Computed values

Compound, Space group, Case, Theory, Remark, Electron affinity χ [eV]
K2HfH6, P-62m, "(10-10) surface, 10.9 Å film", HSE06, -, 0.6
InMnI3(001) surface, C2/m, 10.6 Å thick film, optB88-vdW, not the ground state, 4.1
MgSnGe2O6, R3, "2D form, 2L", HISS, doubtful, 2.1
Pb2STe(11-20) surface, R3m, 8.5 Å thick film, PBEsol, -, 3.5
MgCd4S3Te2, I-4m2, "(100) surface, 8.6 Å film", PBEsol, -, 4.1
Re2SSeTe2, P-1, "sheet, 2 layers", r2SCAN+D3(BJ), -, 4.1
germanium dioxide(001) surface, C2/m, 10.5 Å thick film, SCAN+rVV10, -, 5.5
NiNbO4(110) surface, I41md, 9.3 Å thick film, HSE06, -, 7.1